DFT-PBEsol gives the potassium sodium bromide K₂Na₃Br₅ in I4/mmm, no. 139 a lowest optical phonon at the zone centre (negative if imaginary) of 28.94 cm⁻¹, a mean electronic relative permittivity of 2.789, a long-wavelength refractive index (mean over directions) of 1.670 and a birefringence (extraordinary less ordinary index) of -0.006.

BLYP+D3 gives the zinc tin antimonide ZnSnSb₂ in I4̄2d, no. 122 (under uniaxial strain of +1.6% in the [001] direction) (remark: doubtful: the differences between the cells may be largely numerical noise or rounding) a lowest optical phonon at the zone centre (negative if imaginary) of 45.72 cm⁻¹.

DFT-PBE predicts that wurtzite AlSb in P6₃mc, no. 186 (+1% biaxial strain parallel to (112̄0), zero out-of-plane strain) has a lowest optical phonon at the zone centre (negative if imaginary) of 49.10 cm⁻¹.

DFT-PBE gives ZnO in P42/mnm (-0.5% biaxial strain in the (001) plane) a lowest optical phonon at the zone centre (negative if imaginary) of 49.56 cm⁻¹.